First-principles data

We ran r²SCAN+SOC on HfFeP (Pnma) and found that its density of states within about 0.4 eV of the Fermi energy is 0.619 states/eV per atom.

We ran HSE06 hybrid DFT on Co6PtNi2Al3 (C2/m) (remark: doubtful: the cells may be in different spin or electronic states, so their differences needn't come from the stated change) and found that its density of states within about 0.4 eV of the Fermi energy is 0.288 states/eV per atom, its degree of spin polarisation around E_F is -14.94 % and its maximum spin magnetic moment on a single atom is 1.994 μB.